crystal & symmetry & theory & result \\
\hline
Pt4CuZnAl2 & R-3m & r2SCAN & R at λ = 450 nm 43 %; R at λ = 550 nm 51 %; R at λ = 633 nm 56 %; R at λ = 650 nm 59 % \\
Eu3Sc2Sb3O14 & Cm & r2SCAN & magnitude of m$_s$(Eu) with SOC 6.42 Bohr magnetons; total spin magnetic moment with spin-orbit coupling 19.90 μB per formula unit \\
CsPrZnTe3 & Cmcm & r2SCAN+rVV10 & electron effective mass m* 0.56 m₀ \\
GaZnMg$_3$ & C2/m & r2SCAN & mean net atomic charge of Mg from Bader analysis 1.46 e; mean net atomic charge of Zn from Bader analysis -2.10 e; mean net atomic charge of Ga from Bader analysis -2.28 e \\